DFT results

crystal; space group; system; theory; remark; result
fluorinated m-HfO2(-111) slab with 18.3 F atoms per nm² of surface; -; "surface Hf atom (bonded to 3 O and 4 F, and to N of the adsorbate; 2.1 Å below the adsorbate-free surface's top heavy atom) beside intact adsorbed pyridine, at a coverage of 0.76/nm²"; HSE06 ΔSCF on r²SCAN+rVV10 geometries; "its lab check passed, but had no case like this; the surface is metastable, as it has a lower form; its calibration, in a metal, may not carry over; a bond of the surface opens; less sure for a transition metal in a compound"; Hf 4f7/2 XPS peak position on a binding-energy scale zeroed at the adsorbate-free surface's vacuum level and calibrated with one measured line 24.80 eV
clean (111) facet of Cu; -; "HfCl4 adsorbed on a full inhibitor layer of 2,2,6,6-tetramethyl-3,5-heptanedione (enol) (bound by Hthd → C11H19O2* + ½ H2; 1.3 per nm²), less one molecule per cell,, 1.48 nm² surface unit cell, gas-phase pressure of 10 Pa"; transition-state theory on optB88-vdW//r²SCAN+rVV10; "not checked against measurements; with estimated vibrations"; base-10 logarithm of the equilibrium fractional coverage of the intact adsorbate at 250 °C, without reactions -2.0
diamond-cubic germanium; Fd-3m, No. 227; Li interstitial (Li_i), charge +1, defect conc. 1E20 cm-3, w/o free-carrier scattering; r²SCAN + T-matrix and Boltzmann transport; this method missed its lab check on dopants that give free carriers; "lattice thermal conductivity reduction at 300 K 10 %; added lattice thermal resistivity Δ(1/κL) at 300 K 1.9 m K/kW"
gas-phase reaction Nb(NtBu)(NEt2)3 + H2 → Nb(NtBu)H(NEt2)2 + HNEt2; -; -; ωB97M-V//PBE0-D3(BJ); not checked against measurements; "heat of reaction at 298 K (ΔH, negative if exothermic) 71.8 kJ mol⁻¹; Gibbs free energy change of the reaction at 298 K and 1 bar 51 kJ mol⁻¹; Gibbs free energy change of the reaction at 500 K and 1 bar 35 kJ mol⁻¹; Gibbs free energy change of the reaction at 700 K and 1 bar 20 kJ mol⁻¹"
self-trapped holes (a peroxide at charge +2) in amorphous In-Ga-Zn oxide (In:Ga:Zn = 1:3:6); -; on atoms within a few Å of an O site at the top of the valence band, originally bonded to Ga at 1.87 Å, Zn at 1.94 Å, Zn at 1.95 Å, Zn at 2.24 Å; r2SCAN; "a learned potential made the glass; not checked against measurements, and a related check on crystals missed; one site in one model"; "charge-state transition level (2+/0) under the CBM 1.63 eV; charge-state transition level (2+/0) referenced to the VBM 0.04 eV"
the aqueous equilibrium [WO2(OH)2(H2O)2] + H2O2 ⇌ [WO(O2)(OH)2(H2O)2] + H2O; -; ligand, in any protonation state: peroxide; ωB97M-V/C-PCM//B3LYP-D4 with no outer waters; not checked against measurements, and ωB97M-V/SMD's mean absolute error on binding constants is 8.1 log units; decadic logarithm of Keq at 25 °C 4.2
wet-chemical oxidation by aqueous HO2⁻ of the Ge-H bond in GeH(GeH3)(OH)-H (cluster model for germanium); -; microsolvated by 3 additional H2O, c(etchant) = 1 mol/L, oxidation in multiple steps; ωB97M-V/SMD//B3LYP-D4; this method missed its lab check; "electronic energy ΔE of the prereaction complex referenced to the free reactants -40.0 kJ mol⁻¹; electronic energy change on forming the intermediate adduct from the isolated reactants -42.0 kJ mol⁻¹; product complex (PC) electronic energy relative to infinitely separated reactants -420.9 kJ mol⁻¹"
Cd; P63/mmc; slip by 1/3[-12-10] on (10-11); LDA on r²SCAN geometries; not checked against measurements; γus (normal relaxation only) 359 mJ/m²
Si0.5Ge0.5(100)-(2×1), with one H on each dimer atom; -; reaction GeH4 → GeH3* + H* (opening one of the surface's Si-Ge bonds), 1.22 nm² cell, gas at 10 Pa; transition-state theory on rev-vdW-DF2//r²SCAN+rVV10; "this method missed its lab check on sticking probabilities; one random arrangement of the alloy; with estimated vibrations"; log k (base 10, k in s⁻¹) for the surface reaction from the adsorbed state at 250 °C -5.6
initially clean Si(100)-p(2×2) with buckled dimers after adsorption of 3.4 Br atoms per nm²; -; removal of one surface atom as SiBr(g), 1.18 nm² surface cell; HSE06//r²SCAN+rVV10; "not checked against measurements; an upper bound"; lowest-energy removal cost among the sites examined, any ligands taken off the surface 5.94 eV
HCl-induced splitting of GeH2(OH)-SGeH3 (GeS2 model cluster) at its Ge–S bond under aqueous conditions; -; direct mechanism with no adduct intermediate, 3 additional explicit waters, preformed etchant complex at 1 mol/L; ωB97M-V/SMD//B3LYP-D4; this method missed its lab check; "in vacuo electronic energy contribution to the free energy of activation at 25 °C -29.2 kJ mol⁻¹; continuum solvation term of the activation Gibbs energy ΔG‡ at 25 °C 54.2 kJ mol⁻¹; zero-point energy contribution to the Gibbs free energy of activation at 25 °C -8.4 kJ mol⁻¹; thermal enthalpy contribution to ΔG‡ at 25 °C 5.5 kJ mol⁻¹; entropic contribution (−TΔS‡) to the Gibbs free energy of activation at 25 °C 39.1 kJ mol⁻¹"
aqueous-phase Si–N bond breaking by HCl in silicon nitride modeled by the SiF3-N(SiH3)2 cluster; -; associative route in 1 M pre-associated etchant with 3 extra explicit solvent waters; PBE0-D3(BJ)/SMD//B3LYP-D4; this method missed its lab check; "free energy of the pre-reaction complex with respect to the isolated reactants at 25 °C 31.1 kJ mol⁻¹; ΔG of TS1 for Si-O bond formation at 25 °C with respect to the separate reactants 52.5 kJ mol⁻¹; ΔG of the first intermediate (adduct) vs. separated reactants at 25 °C 42.8 kJ mol⁻¹; Gibbs free energy of the second transition state (H transfer) relative to the separated reactants at 25 °C 49.5 kJ mol⁻¹; ΔG(IM2) relative to isolated reactants (adduct, T = 25 °C) 44.8 kJ mol⁻¹; free energy of the third activated complex (H transfer) relative to the sum of the individual reactant free energies at 25 °C 53.5 kJ mol⁻¹"
amorphous phase of InGaZnO4 (270 K/ps quench); -; "Ga atom (bonded to 4 O; 3.67 Å from the defect) at interstitial H (charge -1; as a hydroxyl; nearest metals Ga at 2.4 Å, In at 2.6 Å, In at 2.6 Å, Zn at 3.0 Å and Ga at 3.2 Å)"; r2SCAN; "such values missed their lab check; a learned potential made the glass; it may ionize in a larger cell; metals trap two of the electrons, and in HSE06 such forms are almost never as stable as charge +1; includes a lasting rearrangement of the glass"; "NQCC C_Q for Ga-71 -10.0 MHz; η (EFG) 0.89"
bare TiN(100); -; "reaction MoCl5 → MoCl4* + Cl* at a full inhibitor layer of bis(dimethylamino)dimethylsilane (bound by SiMe2(NMe2)2 → SiC4H12N* + C2H6N*; 1.1 per nm²), less one molecule per cell,, 1.78 nm² cell"; r²SCAN+rVV10; -; "r‡(Mo–Cl) for the reacting atoms 3.46 angstrom; r‡(Cl–Ti) for the reacting atoms 2.49 angstrom"
monoclinic (P21/c) HfO2 with Gd on 3.12% of the cation sites and Nb on 3.12% of the cation sites; -; stress-free, one quasi-random Hf30GdNbO64 cell; HSE06; "not checked against measurements; 4f levels left out"; calculated bandgap energy (counting any defect levels) 4.6 eV
the aqueous conversion of [Cu(C7H4O3)(H2O)4] (octahedral, doublet, ligand bound by 1 carboxyl O and 1 phenolic O) to [Cu(C7H4O3)(H2O)3] (square pyramidal, doublet, ligand bound by 1 carboxyl O and 1 phenolic O); -; "balanced by liquid water; ligand, in any protonation state: salicylate"; ωB97M-V/SMD//B3LYP-D4 with no outer waters; not checked against measurements; standard Gibbs free energy change at 25 °C -5.3 kJ mol⁻¹
(101) surface of α-cristobalite SiO2 with a single-silanol density of 4.9 nm⁻²; -; "etch step (*O)HfF3 + HF(g) + H2O(g) → *OH + HfF4(g) + H2O(g) (HF breaking the last Hf-O back bond, with H2O as the proton's relay; once the site has reacted with 2 HF; Hf in place of the reacting Si atom; the site also has a dative bond to *OH), 1.63 nm² surface cell"; HSE06-D3(BJ)//r²SCAN+rVV10; "r2SCAN+rVV10 missed its lab check on barriers; a barrierless path may exist; a higher saddle may lie on the way; the reference surface relaxed to a lower form; the saddle covers only a later part of the step; the saddle covers only part of the step"; reverse barrier height (from an intermediate state) 0.50 eV
wurtzite GaN doped with 8.33% La on the cation sites; -; (0001) epitaxial film, biaxial strain of +3%, alloy modelled by one Ga44La4N48 SQS, spatially uniform P reversal passing through hexagonal BN-like layers; r2SCAN; not checked against measurements; "energy barrier for polarization reversal 392.5 meV per formula unit; E_reversed − E_initial (dopants fixed in place) 1.4 meV per formula unit; Psp (half the switching charge along c) 115.0 μC cm⁻²"
Zr2PbC MAX phase; -; r²SCAN geometry; r²SCAN + Boltzmann transport with a constant mean free path; "this method missed its lab check; so anisotropic that a polycrystal's value can lie far from the mean"; "apparent carrier conc. n_Hall at 295 K (from magnitude of avg. RH) 2.28 ×10²² cm⁻³; Hall mobility μH at 295 K per nanometer of mean free path 1.96 cm²/(V s)"
O vacancy in amorphous Ga–Zn–O with a cation ratio Ga:Zn of 1:5; -; sample-averaged; r2SCAN; "a learned potential made the glass; not checked against measurements"; migration energy for long-range transport measured from the global-minimum site, charge state +2 1.43 eV
fluorinated wurtzite ZnO(10-10), with 11.9 F per nm²; -; ligand transfer F* + AlCl(CH3)2 → CH3* + AlFCl(CH3), which hands CH3 to a top Zn atom (originally bonded to 4 F and 1 O), 1.34 nm² cell; r²SCAN+rVV10; the surface is metastable, as it has a lower form; "C-Zn separation at the saddle point (bond formed in the reaction) 1.96 angstrom; Al-F separation at the saddle point (bond formed in the reaction) 1.71 angstrom; aluminum-carbon distance in the transition-state geometry, for the bond that breaks 2.72 angstrom; F-Zn distance at the transition state, a bond that the reaction breaks, shorter of two 1.94 angstrom; F–Zn distance at the saddle point, longer of two bonds broken by the reaction 3.37 angstrom; lower bound on the imaginary frequency of the first-order saddle point 99 cm-1"
amorphous indium-zinc oxide (1:5 In:Zn); -; "Zn atom (neighbours O at 1.93, 1.99, 2.00 and 2.04 Å; H at 1.82 Å; nearest metal Zn at 2.86 Å; 1.82 Å from the defect) at interstitial H (charge 0; as H on metal; nearest metals Zn at 1.7 Å, Zn at 1.8 Å, Zn at 2.1 Å, Zn at 3.0 Å and Zn at 3.1 Å)"; HSE06 on r²SCAN geometries; "a learned potential made the glass; the structure isn't a minimum in HSE06; the isotropic part lacks core polarization; this form is never the stable one in HSE06"; "Fermi contact term a_iso for ⁶⁷Zn -55.0 MHz; principal ⁶⁷Zn HFCC (smallest in magnitude) -41.4 MHz; principal ⁶⁷Zn HFCC (middle in magnitude) -55.3 MHz; ⁶⁷Zn HFC tensor principal value of greatest magnitude -68.2 MHz"
aqueous oxidation of the Si-Si bond of Si(OSiH3)3-SiH3 (a cluster model of silicon under its native oxide) by peracetic acid; -; microsolvated by 3 additional H2O, c(etchant) = 1 mol/L, oxidation in multiple steps; ωB97M-V/C-PCM//B3LYP-D4; this method missed its lab check; "free energy of the pre-reaction complex with respect to the isolated reactants at 25 °C 36.3 kJ mol⁻¹; Gibbs free energy of the intermediate (adduct) relative to the separated reactants at 25 °C 83.7 kJ mol⁻¹; ΔG(TS2) vs. separated reactants (Si–O forming, Si–Si and O–O breaking, 2 H transfers, 25 °C) 96.8 kJ mol⁻¹; Gibbs energy ΔG of the post-reactive complex relative to the reactants at infinite separation (25 °C) -514.4 kJ mol⁻¹"
amorphous indium-gallium oxide (3:1 In:Ga); -; O atom (neighbours In at 2.12 Å (which has 5 O), In at 2.14 Å (5 O), In at 2.16 Å (6 O), In at 2.34 Å (7 O)), no defects, quench #1, broadening = 1 eV, energy calibrated to expt. ZnO peak; LAK with a full core hole on r²SCAN geometries; "such values missed their lab check; a learned potential made the glass"; "O K-edge onset energy (σ = 0.25 Mb) 531.51 eV; center of gravity of the O K-edge absorption from 528 to 548 eV 538.44 eV; O K-edge NEXAFS peak position (1st of 4) 533.6 eV; energy of the 2nd of 4 maxima in the oxygen K-edge X-ray absorption spectrum 536.7 eV; energy of the 3rd of 4 peaks in the O K-edge XAS spectrum 539.3 eV; O K-edge NEXAFS peak position (4th of 4) 547.2 eV"
reaction chd* → cyclo[CH2CHCHCHCHCH]* + H* on Ru(0001) precovered with 9.8 O per nm²; -; 1.02 nm² cell, chd: 1,3-cyclohexadiene; harmonic transition-state theory on optB88-vdW//rev-vdW-DF2; "the same calculation in rev-vdW-DF2 missed its lab check on clean surfaces' barriers; an adsorbed state may be short-lived"; common logarithm of the rate constant of the back reaction in s⁻¹ per site, at 300 °C and unit coverages 7.9
4H-carborundum; -; Cr on the Si site (Cr_Si), 4H, k site of the Si sublattice, charge state -1 with S = 3/2, near-Cs symmetry; HSE06; -; "combined contribution of all carbon atoms to the net spin magnetisation -0.05 electrons; combined contribution of all chromium atoms to the net spin magnetisation 2.84 electrons; combined contribution of all silicon atoms to the net spin magnetisation 0.21 electrons"
elementary step CHCHCHCCCHO* + O* → CCHCHCCCHO* + OH* on Rh(211); -; -; harmonic transition-state theory on r²SCAN+rVV10//rev-vdW-DF2; "the same calculation in rev-vdW-DF2 missed its lab check on barriers; the slab's lower magnetic state isn't used"; "log10 of the forward rate constant in s⁻¹ at 200 °C, per site at unit coverages 0.6; log10 of the forward rate constant in s⁻¹ at 300 °C, per site at unit coverages 2.7; log10 of the forward rate constant in s⁻¹ at 400 °C, per site at unit coverages 4.2; common logarithm of the rate constant of the back reaction in s⁻¹ per site, at 300 °C and unit coverages -2.7"
ZrO2; Pca21; Pd on Zr's site; DD-RSH-CAM; -; "E_ZPL (electron capture, initial charge -1) 3.66 eV; lattice relaxation energy for electron capture by the -1 charge state 1.49 eV; mean phonon energy Eph for capture of an electron by the -1 charge state 73 meV; lower limit on the Huang–Rhys factor for electron capture by a center of charge -1 20.5; classical NMP barrier (e⁻ capture, initial charge state -1) 0.79 eV; emission maximum assuming radiative electron capture by a center of charge -1 2.17 eV"
intact Ga–O bond near the amorphous HfO2/amorphous InGa3Zn2O8 interface; -; 1.6 Å into the amorphous InGa3Zn2O8 from interface 2, total charge 0, reaction: among the atoms of Ga-O + H2, a step that breaks Ga-O, In-O, In-O, Hf-O, Hf-H and H-H and forms In-H, O-Hf and O-H; HISS + transition-state theory with a kT/h prefactor; "one path at one site in one model; a more direct path may be much lower; the products have a lower arrangement; not checked against measurements"; "log10(k_rev/s⁻¹) with zero-point energy correction at 125 °C 10.4; log10(k_rev/s⁻¹) with zero-point energy correction at 400 °C 11.6"
the reaction C2H4* → CH2CH* + H* on Ir(211); -; -; optB88-vdW//rev-vdW-DF2; the same calculation in rev-vdW-DF2 missed its lab check; "forward barrier Ea,fwd, referenced to the adsorbed reactant 0.34 eV; transition-state energy relative to the gas-phase reactant -1.60 eV"
inward migration of hydrogen at the Co/Si-terminated (100) surface of CoSi; -; H overlayer of areal density 10.3 nm⁻² (8 atoms per cell), most weakly held atom penetrating from its optimal site on the surface to its optimal site no more than 2.15 Å beneath it, remainder left adsorbed; BEEF-vdW on rescaled rev-vdW-DF2 geometries; "not checked against measurements; metastable, as a structure with two adatoms bonded lies lower"; overall barrier height excluding zero-point energy 0.95 eV
β-Si3N4(0001) with surface densities of 6.0 nm⁻² for NH2 and 6.0 nm⁻² for NH; -; "band of the wag of NH2 bonded to Hf and Si (mixed with the twist of NH2 bonded to Hf and Si; the higher in wavenumber of 2 such; one mode per cell) at the reacting site after the step N-HfCl3* + NH3 → N-HfCl2(NH2)* + HCl (earlier: HfCl4 binds at N-H and loses Cl as HCl), cell area 1.5 nm²"; PBEsol; "not checked against measurements; the product may have lower forms"; IR intensity per cell with the field normal to the surface 17 km/mol